Simulation summary

Within TASK, a dangling bond on a Si atom bonded to three N, with S added, near the interface of SiO₂ on Si₃N₄ (distance from interface 1 into the amorphous Si₃N₄: 6.8 Å) (remark: one site in one model; one charge is only metastable; the glass itself may hold the carrier; a lower structure may be missing; the passivant doesn't stay bonded at the defect; the defect moves or rebonds away from this site; its rebonding leaves an atom further out short of a bond; the same calculation in HSE06 missed its lab check) is found to have a transition level above valence band of amorphous Si3N4 (+4/+3) of -0.67 eV.